DFT results

| crystal | symmetry | functional | result |
|---|---|---|---|
| Ce3PdPt2Sn3 | P-62m | r2SCAN | ΔHf -1.06 eV atom⁻¹ |
| Ga2AlCrSe6 | C2/c | r2SCAN shifted to the HSE06 gap | refractive index at 589 nm in a direction 22° from the a axis 3.38; refractive index at 589 nm at 11° to the c axis 3.42; n (E ∥ b, λ = 589 nm) 3.42 |
| SrCr(PO4)2 | C2/m | r2SCAN+U | bandgap pressure coefficient αP 23.4 meV/GPa; computed band-gap deformation potential dE_g/d ln V -1.65 eV; computed volume deformation potential of the minimum direct band gap -1.13 eV; d ln M/d ln V 0.39; incompressibility K 70.7 GPa |
| Cs2Bi(CO3)2 | C2/m | r2SCAN | electron band mass 39.00 mₑ |